Calculated properties

ABC-type thermal Ir ALD on Ir(211) (A: Ir(acac)(CO)2, B: O2, C: H2), doses: 10 Pa for 2 s then 100 Pa for 10 s then 100 Pa for 10 s, with 5 s purges, acac: acetylacetonate; a mean-field microkinetic model on optB88-vdW//rev-vdW-DF2 (worse than guessing on published processes) (remark: this model missed its lab check; every site acts as a step edge in the model; the precursor already loosens a ligand as it lands; the model has no sink for the precursor's carbon, so any that stays limits growth); lower limit of the ALD temperature window (scanned from 50 to 400 °C) 175 °C
thermal ALD of Ru on Ru(0001) using RuF5 and Si2H6, doses: 10 Pa for 2 s then 100 Pa for 10 s, with 5 s purges; a mean-field microkinetic model on optB88-vdW//rev-vdW-DF2 (worse than guessing on published processes) (remark: this model missed its lab check; some by-products' volatility is assumed); lower limit of the ALD temperature window (scanned from 50 to 400 °C) 100 °C; ALD window upper limit (scan range 50–400 °C) 400 °C
thermal ALD of rhodium on Rh(111) with [RhCl(PF3)2]2 as the precursor and HCOOH as the co-reactant, doses: 10 Pa for 2 s then 100 Pa for 10 s, with 5 s purges; a mean-field microkinetic model on optB88-vdW//rev-vdW-DF2 (worse than guessing on published processes) (remark: this model missed its lab check); lower limit of the ALD temperature window (scanned from 50 to 400 °C) 125 °C; ALD window upper limit (scan range 50–400 °C) 400 °C
thermal ALD of Mo on Mo(110) from Mo(C6H6)2, then O2, then H2, doses: 10 Pa for 2 s then 100 Pa for 10 s then 100 Pa for 10 s, with 5 s purges; a mean-field microkinetic model on RPBE//rev-vdW-DF2 (worse than guessing on published processes) (remark: this model missed its lab check; the model has no sink for the precursor's carbon, so any that stays limits growth; saturation is unsure, as dense layers rebuild the surface; near this end, growth that counts as self-limited may still rise with the dose); lower limit of the ALD temperature window (scanned from 50 to 400 °C) 125 °C